compound & case & functional & remark & result \\
\hline
amorphous WO3 with 4.1 OH per nm² (a model of tungsten's native oxide), carrying the product of O-H* + Ru(EtCp)(NC4H4) → O-Ru(EtCp)* + pyrrole & reaction Ru(EtCp)* + H2 → RuH* + EtCpH, 1.46 nm² cell, gas at 10 Pa & transition-state theory on optB88-vdW//r2SCAN+rVV10 & not checked against measurements; a lower path may exist; a structure isn't fully relaxed; includes a rearrangement of the surface; one patch of a glass that a learned potential made; the product can fall back, so it assumes a further step that takes 1 s; the reference surface relaxed to a lower form; with estimated vibrations & log10 of the net rate per site in s⁻¹ at 150 °C, ignoring competing reactions -16.0; log10 of the net rate per site in s⁻¹ at 250 °C, ignoring competing reactions -15.1; log10 of the net rate per site in s⁻¹ at 350 °C, ignoring competing reactions -14.5; log10 of the net rate per site in s⁻¹ at 450 °C, ignoring competing reactions -14.1 \\
bare ruthenium(0001) & reaction C4H11OSi* + H2 → SiMe3(OMe) + H* at a full inhibitor layer of methoxytrimethylsilane (bound by SiMe3(OMe) → SiC4H11O* + ½ H2; 2.5 per nm²), 1.57 nm² cell, gas at 10 Pa & transition-state theory on optB88-vdW//r2SCAN+rVV10 & r2SCAN+rVV10 missed its lab check on layers' densities and losses; a barrierless path may exist; a higher saddle may lie on the way; some of the layer's molecules broke further as it was packed; the loss may only thin the layer & log10 of the net rate per site in s⁻¹ at 150 °C, ignoring competing reactions 0.0; log10 of the net rate per site in s⁻¹ at 250 °C, ignoring competing reactions 0.8; log10 of the net rate per site in s⁻¹ at 350 °C, ignoring competing reactions 1.3; log10 of the net rate per site in s⁻¹ at 450 °C, ignoring competing reactions 1.6 \\
TiN(111), with a full layer of F in the places of the next N & reaction MoOCl4 → MoCl4* + O* (in which further bonds part too), 0.93 nm² cell, gas at 10 Pa & transition-state theory on r2SCAN+rVV10 & this method missed its lab check on sticking probabilities; a structure isn't fully relaxed; includes a rearrangement of the surface; its electronic state is in doubt; other bonds change too; the path was followed in a higher electronic state; the saddle may be that of another motion & log10 of the net rate per site in s⁻¹ at 150 °C, ignoring competing reactions 4.2; log10 of the net rate per site in s⁻¹ at 250 °C, ignoring competing reactions 4.2; log10 of the net rate per site in s⁻¹ at 350 °C, ignoring competing reactions 4.1; log10 of the net rate per site in s⁻¹ at 450 °C, ignoring competing reactions 4.1 \\
a-HfO2 with an OH site density of 6.7 sites/nm² & reaction O-H* + Hf(NMe2)4 → O-Hf(NMe2)3* + HNMe2 (Hf(NMe2)4 = tetrakis(dimethylamido)hafnium) at a full inhibitor layer of butanoic acid (bound by nPrCOOH + OH* → C4H7O2* + H2O; 5.0 per nm²), less one molecule per cell,, 1.19 nm² cell, gas at 10 Pa & transition-state theory on HSE06-D3(BJ)//r2SCAN+rVV10 & not checked against measurements; a surface atom is drawn up, over an unknown barrier; an unconfirmed saddle; one patch of a glass that a learned potential made; the top may be a constrained point on the way into the layer; with estimated vibrations & log10 of the net rate per site in s⁻¹ at 150 °C, ignoring competing reactions -12.6; log10 of the net rate per site in s⁻¹ at 250 °C, ignoring competing reactions -11.4; log10 of the net rate per site in s⁻¹ at 350 °C, ignoring competing reactions -10.5 \\
a-SiO2 with an OH site density of 4.1 sites/nm² & reaction Mo(MeCp)(CO)2(NO) → Mo(MeCp)(CO)(NO)* + CO (Mo(MeCp)(CO)2(NO) = dicarbonyl(methylcyclopentadienyl)(nitrosyl)molybdenum) at a full inhibitor layer of bis(dimethylamino)dimethylsilane (bound by SiMe2(NMe2)2 + H* → SiC4H12N* + C2H7N; 2.1 per nm²), 1.45 nm² cell, gas at 10 Pa & transition-state theory on optB88-vdW//r2SCAN+rVV10 & not checked against measurements; an unconfirmed saddle; one patch of a glass that a learned potential made; the separated products may be too high; the slab has a lower form; with estimated vibrations & log10 of the net rate per site in s⁻¹ at 150 °C, ignoring competing reactions -17.3; log10 of the net rate per site in s⁻¹ at 250 °C, ignoring competing reactions -14.4; log10 of the net rate per site in s⁻¹ at 350 °C, ignoring competing reactions -12.4 \\
bare tungsten(110) & reaction Hf(MeCp)2Me2 → C14H19Hf* + H* (by C-H scission; Hf(MeCp)2Me2 = dimethylbis(methylcyclopentadienyl)hafnium) at a full inhibitor layer of acetylacetone (enol) (bound by Hacac → C5H7O2* + ½ H2; 2.7 per nm²), 1.48 nm² cell, gas at 10 Pa & transition-state theory on r2SCAN+rVV10 & not checked against measurements; a product has no bond to the surface, and might desorb; assumes that the H is carried off; with estimated vibrations & log10 of the net rate per site in s⁻¹ at 150 °C, ignoring competing reactions -16.9; log10 of the net rate per site in s⁻¹ at 250 °C, ignoring competing reactions -14.3; log10 of the net rate per site in s⁻¹ at 350 °C, ignoring competing reactions -12.5 \\
bare copper(110) & reaction Ru(EtCp)2 → C14H17Ru* + H* (by C-H scission; Ru(EtCp)2 = bis(ethylcyclopentadienyl)ruthenium) at a full inhibitor layer of (dimethylamino)trimethylsilane (bound by SiMe3(NMe2) → SiC5H14N* + ½ H2; 1.9 per nm²), 1.08 nm² cell, gas at 10 Pa & transition-state theory on r2SCAN+rVV10 & not checked against measurements; assumes that the H is carried off; with estimated vibrations & log10 of the net rate per site in s⁻¹ at 150 °C, ignoring competing reactions -12.3; log10 of the net rate per site in s⁻¹ at 250 °C, ignoring competing reactions -10.1; log10 of the net rate per site in s⁻¹ at 350 °C, ignoring competing reactions -8.6 \\
hydroxylated monoclinic ZrO2 (-111) surface with a bridging OH density of 4.5 nm⁻² & reaction O-H* + Zr(NMe2)4 → O-Zr(NMe2)3* + HNMe2 (Zr(NMe2)4 = tetrakis(dimethylamido)zirconium) at a full inhibitor layer of acetylacetone (enol) (bound by Hacac + OH* → C5H7O2* + H2O; 3.0 per nm²), 1.33 nm² cell, gas at 10 Pa & transition-state theory on r2SCAN+rVV10 & not checked against measurements; the inhibitors move aside, over an unknown barrier; with estimated vibrations & log10 of the net rate per site in s⁻¹ at 150 °C, ignoring competing reactions -32.0; log10 of the net rate per site in s⁻¹ at 250 °C, ignoring competing reactions -27.5; log10 of the net rate per site in s⁻¹ at 350 °C, ignoring competing reactions -24.4 \\
non-crystalline Si3N4 with 4.3 surface NH2 and 4.3 surface NH per square nanometer & reaction [C6H5O]* + Ru(EtCp)2 → EtCp* + [C6H5O]Ru(EtCp) (Ru(EtCp)2 = bis(ethylcyclopentadienyl)ruthenium) at a full inhibitor layer of phenol (bound by phenol → C6H5O* + H*; 1.7 per nm²), less one molecule per cell,, 1.16 nm² cell, gas at 10 Pa & transition-state theory on ωB97M-V//r2SCAN+rVV10 & not checked against measurements; from a constrained structure, not a true saddle; its edge-sharing tetrahedra may be unusually reactive; one patch of a glass that a learned potential made; the final products' energy is unknown; the slab has a lower form; with estimated vibrations & log10 of the net rate per site in s⁻¹ at 150 °C, ignoring competing reactions -55.4; log10 of the net rate per site in s⁻¹ at 250 °C, ignoring competing reactions -44.4; log10 of the net rate per site in s⁻¹ at 350 °C, ignoring competing reactions -37.5 \\
amorphous Al2O3 with adsorbed O-Ru(EtCp)* (OH density 7.2 per nm²) from the reaction of Ru(EtCp)(NC4H4) with O-H* that releases pyrrole (C4H4NH) & reaction Ru(EtCp)* + H2 → RuH* + EtCpH, 1.11 nm² cell, gas at 10 Pa & transition-state theory on ωB97M-V//r2SCAN+rVV10 & not checked against measurements; from a constrained structure, not a true saddle; one patch of a glass that a learned potential made; the precursor's own reaction is doubtful; the reference surface relaxed to a lower form; the slab has a lower form; with estimated vibrations & log10 of the net rate per site in s⁻¹ at 150 °C, ignoring competing reactions -33.3; log10 of the net rate per site in s⁻¹ at 250 °C, ignoring competing reactions -25.5; log10 of the net rate per site in s⁻¹ at 350 °C, ignoring competing reactions -20.2; log10 of the net rate per site in s⁻¹ at 450 °C, ignoring competing reactions -16.4 \\
a-MoO3 with 4.1 OH/nm² (Mo native oxide model) & reaction [C2H3O2]* + MoO2Cl2 → Cl* + [C2H3O2]MoO2Cl* at a full inhibitor layer of acetic acid (bound by AcOH + OH* → C2H3O2* + H2O; 4.1 per nm²), 1.46 nm² cell, gas at 10 Pa & transition-state theory on ωB97M-V//r2SCAN+rVV10 & not checked against measurements; a structure isn't fully relaxed; from a constrained structure, not a true saddle; one patch of a glass that a learned potential made; the product can fall back, so it assumes a further step that takes 1 s; the reference layer relaxed to a lower form; with estimated vibrations & log10 of the net rate per site in s⁻¹ at 250 °C, ignoring competing reactions -4.7; log10 of the net rate per site in s⁻¹ at 400 °C, ignoring competing reactions -6.9; log10 of the net rate per site in s⁻¹ at 550 °C, ignoring competing reactions -8.2 \\
bare molybdenum(110) & reaction C3H7Si* → C3H7* + Si* at a full inhibitor layer of trichloro(propyl)silane (bound by Si(nPr)Cl3 → SiC3H7* + 3 Cl*; 2.0 per nm²), 1.54 nm² cell & transition-state theory on optB88-vdW//r2SCAN+rVV10 & r2SCAN+rVV10 missed its lab check on layers' densities and losses; other bonds change too; the product can fall back, so it assumes a further step that takes 1 s; the products may lie far above their lowest places; with estimated vibrations & log10 of the net rate per site in s⁻¹ at 150 °C, ignoring competing reactions -15.3; log10 of the net rate per site in s⁻¹ at 250 °C, ignoring competing reactions -12.4; log10 of the net rate per site in s⁻¹ at 350 °C, ignoring competing reactions -10.4; log10 of the net rate per site in s⁻¹ at 450 °C, ignoring competing reactions -9.0 \\
disordered RuO2 layer on Ru(0001), with 3.8 OH per nm² (a model of ruthenium's native oxide) & reaction Ru(EtCp)2 → C14H17Ru* + H* (by C-H scission; Ru(EtCp)2 = bis(ethylcyclopentadienyl)ruthenium) at a full inhibitor layer of acetic acid (bound by AcOH + OH* → C2H3O2* + H2O; 3.8 per nm²), 1.57 nm² cell, gas at 10 Pa & transition-state theory on r2SCAN+rVV10 & not checked against measurements; an unconfirmed saddle; one patch of a glass that a learned potential made; the product can fall back, so it assumes a further step that takes 1 s; with estimated vibrations & log10 of the net rate per site in s⁻¹ at 150 °C, ignoring competing reactions -12.1; log10 of the net rate per site in s⁻¹ at 250 °C, ignoring competing reactions -12.6; log10 of the net rate per site in s⁻¹ at 350 °C, ignoring competing reactions -12.9 \\
hydroxylated hexagonal La2O3(0001) (10.0 OH/nm²) & reaction HfCl4 → HfCl3* + Cl* at a full inhibitor layer of butanethiol (bound by BuSH + OH* → C4H9S* + H2O; 5.8 per nm²), 1.20 nm² cell, gas at 10 Pa & transition-state theory on HSE06-D3(BJ)//r2SCAN+rVV10 & not checked against measurements; an unconfirmed saddle; includes a rearrangement of the surface; other bonds change too; the inhibitors move aside, over an unknown barrier; the product can fall back, so it assumes a further step that takes 1 s; the slab has a lower form; the surface has many forms, and lower ones may exist; with estimated vibrations & log10 of the net rate per site in s⁻¹ at 150 °C, ignoring competing reactions -24.8; log10 of the net rate per site in s⁻¹ at 250 °C, ignoring competing reactions -22.7; log10 of the net rate per site in s⁻¹ at 350 °C, ignoring competing reactions -21.3 \\